{"formula": "monoclinic Sn₂S₃Se", "sg": "No. 6", "case": "two-dimensional (2D) nanosheet, 1-layer", "xc": "PBEsol+D3(BJ)", "remark": "doubtful", "electron affinity [eV]": 5.10}
{"formula": "rock-salt LaSb", "sg": "Fm-3m", "case": "(110) surface, 4.6 Å film", "xc": "PBE", "electron affinity [eV]": 3.18}